α-cristobalite SiO2(101) with 4.9 single silanols per nm², band of the O-H stretch of hydrogen-bonded OH bonded to Si (the higher in wavenumber of 2 such; one mode per cell) at the reacting site before the step Sn-O-H* + HfCl4 → Sn-O-HfCl3* + HCl (earlier: SnCl4 binds at O-H and loses Cl as HCl, then H2O replaces the grafted group's Cl with OH, releasing HCl (three times)), 1.6 nm² cell
functional: r2SCAN+rVV10
remark: not checked against measurements
infrared intensity (per cell, field normal to the surface): 300 km/mol